Formula  Symmetry  System  Theory  Remark  Result
PtHf2Se4Te2  Cm, monoclinic  -  HSE06+D3  -  computed band gap 0.7 eV
RhNb14Ta  P4/mmm, tetragonal  neutral antisite Rh on the Nb sublattice (site 5 of 5), relative to the pure elements, supercell of 32 atoms  PET-OMat-S (machine-learned potential)  -  defect formation energy -0.8 eV
CdMg3O4  Pmn21, orthorhombic  substitutional Cu impurity at the Cd site, substitution level 1/4  BEEF-vdW  -  net magnetic moment of the simulation cell (spin only) 1 Bohr magnetons; largest atomic spin magnetic moment 0.611 Bohr magnetons
IrCs3F6 (0 1 0) surface  C2/m, monoclinic  9.6 Å thin film  HSEsol+SOC  -  computed band gap 2.9 eV
RhSc5Mg4 (1 0 1) surface  P4/mmm, tetragonal  9.6 Å thin film  AM05  doubtful  mean density of states in a window of roughly ±0.2 eV centred on EF 1.437 states/eV per atom
TiMgLi2O4 (1 0 0) surface  I-4m2, tetragonal  6.0 Å thin film  PBEsol  -  valence band maximum below the vacuum level 5.6 eV
Ni5CuV2  Cmmm, orthorhombic  -  r²SCAN  doubtful: the cell and its end members may not have kept one structure  E_mix (ref. VNi3 and VCu3, both I4/mmm) -6.809 meV per atom
Na3NbS2Se2  Fmm2  neutral Nb vacancy, 32-atom cell  HSE06  -  average nearest-neighbor outward relaxation at the defect site -0.542 Å; maximum displacement of a host atom from its unrelaxed position 2.132 Å
CoMnNbHf (1 1 0) surface  F-43m, cubic  6.5 Å thin film  r²SCAN  -  γ_surf 2.2 J m⁻²
Ag3PSe4  Pmn21, orthorhombic  substitutional Sn impurity at the P site, substitution level 1/4  HSE06  -  computed largest energy gap near the Fermi level 1.227 eV; computed energy gap between occupied and unoccupied states 0.000 eV
NbAu2  P6/mmm  Mn substituting for Nb, 1 in 9  PBEsol  doubtful  substitution energy 1.2 eV
InTiZrHf  Pmmm, orthorhombic  -  vdW-DF-cx  doubtful: it includes the strain energy of another functional's geometry  E_mix (ref. HfTi2In and HfZr2In, both P4/mmm) 7.712 meV per atom
tetragonal GeP (1 1 0) surface  -  5.0 Å thin film  HSE06  doubtful  mean density of states in a window of roughly ±0.2 eV centred on EF 0.345 states/eV per atom
GaZn3Ba  I4mm, tetragonal  neutral Zn monovacancy (4-fold site), 25-atom simulation cell  r²SCAN  -  mean density of states in a window of roughly ±0.4 eV centred on EF 0.513 states/eV per atom
Al2Ga6N7P  P3m1, trigonal  substitutional As impurity at the N site (site 3 of 7), 3.57% As substitution  r²SCAN  -  lattice parameter a 3.265 Å; lattice constant c 21.52 Å; average nearest-neighbor distance at the 4-coordinate dopant site 2.245 Å; volume change per atom 2.715 %
MgZnS2  Pmn21  (110) surface, 10.1 Å film  PET-OMAD-S (machine-learned potential)  -  γ_surf 0.5 J m⁻²